Computed values

When cubic SbRb3 is calculated with PBE+D3(BJ), the volume is 42.4 Å3/atom. When Cd1 Mg3 O4 in Pm-3m, #221 ((001) in-plane biaxial strain of +2%) is calculated with PBEsol, the ρ is 4.757 g/cm^3, the avg. NN distance rNN is 2.165 angstrom, the shortest O–X distance (X in the first shell) is 2.165 angstrom, the maximum distance from O to its first-shell neighbors is 2.242 angstrom and the out-of-plane strain ε⊥ for the (001) orientation is -1.496 %. When layered hexagonal AlN (starting from the P63/mmc structure) is calculated with PET-OMAD-S+D3(BJ) (machine-learned potential), the G_VRH is 122.1 GPa, the VRH-averaged elastic modulus E is 308.8 GPa, the E − EZB is 44.59 meV/atom, the VRH Poisson's ratio is 0.265, the longitudinal wave velocity of the polycrystalline aggregate is 10.37 km/s and the S-wave velocity of the polycrystalline material is 5.869 km/s. In the lab, AlN (P63mc) shows a shear modulus of 126 GPa (ceramic, hot-pressed), a Young's modulus of 308 GPa (ceramic, 298 K, dense), a Poisson's ratio of 0.25 (ceramic, 298 K) and a longitudinal speed of sound of 10500 m/s (ceramic). In the lab, AlN (wurtzite, P63mc) shows a transverse speed of sound of 6333 m/s. We ran HSE03 on Ag1 Fe1 O2 in Cmcm, #63 (under uniaxial strain of +1% in the [100] direction) and found that its magnetic moment per atom is 0.00 Bohr magnetons per atom. We ran PBE on a sheet of WMoTe4 (+1.6% biaxial strain in its plane) and found that its me* is 0.39 m₀. When K2BiNbO6 in P4/mmm is calculated with PET-OMat-S (machine-learned potential) (remark: without LO-TO splitting), the highest phonon wavenumber at q = 0 (without LO–TO splitting) is 654 1/cm. When B6AlSb7 in Cm is calculated with PET-OMAD-S+D3(BJ) (machine-learned potential), the volume is 18.6 Å3/atom. We ran PBE on TiRe in Cmmm and found that its DOS within ~0.2 eV of EF is 0.981 states/eV per atom and its ⟨vF⟩ is 4.579 10⁵ m/s. We ran MACE-MPA-0+D3(BJ) (machine-learned potential) on Ga8Te3Se3S2 in P3m1 and found that its bulk modulus K is 33 GPa. We ran HSE06 on cubic perovskite CsGeI3 (keeping the RbGeI3 lattice) and found that its theoretical minimum vertical band gap is 0.498 eV. Experiment gives unstrained CsGeI3 (R3m) a band gap of 1.6 eV. We ran PET-OMAD-S (machine-learned potential) on Ge2 Pb1 Sn1 in R3m, #160 and found that its elastic tensor component C44 is 15.45 GPa. When In3As2Sb in P3m1 is calculated with PBE, the ρ is 5.347 g/cm^3, the avg. NN distance rNN is 2.708 angstrom, the lattice parameter a is 4.483 angstrom, the cell parameter along the c axis is 10.99 angstrom and the average of the 4 shortest interatomic distances from the In site is 2.748 angstrom.